DFT results

[r2SCAN+rVV10] Ag4Se in P-3m1, no. 164: mean atomic volume = 18.1 Å3/atom
[r2SCAN meta-GGA] Nb2V5MnSiB4 in I4cm, no. 108: mean atomic volume = 11.1 Å3/atom
[HSE06 hybrid DFT] SnNbO3F in Cc, no. 9: mean atomic volume = 14.9 Å3/atom
[r2SCAN meta-GGA] Ti2TaN2 in Cmce, no. 64: mean atomic volume = 11.5 Å3/atom
[r2SCAN+U] CoSnO4 in Pbcn: mean atomic volume = 10.3 Å3/atom
[r2SCAN meta-GGA] MnNbS2 in R3m, no. 160: mean atomic volume = 17.0 Å3/atom
[r2SCAN+rVV10] Cs4Cu3AuTe14Se2 in P1, no. 1: mean atomic volume = 34.3 Å3/atom
[r2SCAN meta-GGA] Cu2IrO4 in Imma, no. 74: mean atomic volume = 11.0 Å3/atom